Simulation summary

crystal  space group  system  theory  S (900 K, doping 1e+18 cm⁻³) [μV K⁻¹]  S (900 K, doping 1e+19 cm⁻³) [μV K⁻¹]  S (900 K, doping 1e+20 cm⁻³) [μV K⁻¹]  S (900 K, doping 1e+21 cm⁻³) [μV K⁻¹]
KAuCl4  P21/c  electrons  r²SCAN+SOC  -698  -501  -304  -111